Computed values

Formula & Space group & Case & Method & Remark & Result \\
\hline
zircon-type LuVO$_4$ & - & lead-for-lutetium substitution ($\mathrm{Pb_{Lu}}$), 1 in every 6 substituted & DFT (r2SCAN) & - & substitution energy 8.54 eV \\
Mg$_3$Ga$_{13}$ & Amm2, No. 38 & - & DFT (PBEsol) & - & average DOS within approximately ±0.4 eV of the Fermi level 0.365 states/eV per atom \\
TiSe$_2$(001) & Fd$\bar{3}$m, No. 227 & film 10.0 angstroms in thickness & r2SCAN+SOC & doubtful: it includes the strain energy of another functional's geometry & specific surface energy 0.39 J/m2 \\
RbCdBiBr$_6$ & P312, No. 149 & - & LAK & doubtful: it includes the strain energy of another functional's geometry & E$_f$ -1.35 eV/atom \\
delta-SrSiO$_3$ & - & lutetium-for-strontium substitution (LuSr) (site 3 of 3), 1 in every 6 substituted & DFT (PBEsol) & doubtful: the moment doesn't fit the electron count, so bands are partly filled on this k-mesh & cell spin magnetic moment 0.889 Bohr magnetons; maximum local spin moment 0.090 Bohr magnetons \\
W4STe7 & Pm & Sb substituting for Te (site 6 of 7), 1 in 14 & hybrid DFT (HSE06) & - & calculated largest gap near E$_F$ 0.676 eV; calculated E$_{gap}$ (HOMO-LUMO) 0.000 eV \\
Ni$_3$AlAg$_2$Cu$_9$ & Cm, No. 8 & - & hybrid DFT (HSE06) & doubtful: it includes the strain energy of another functional's geometry & E$_f$ 0.03 eV/atom \\
Bi2Te3-type In2Te3 & R-3m & Sb substituting for In, 1 in 14 & r2SCAN+D3(BJ) & doubtful: the cells may differ in a second way, such as a distortion that only some of them made, so their differences needn't come from the stated change & substitution energy 0.24 eV \\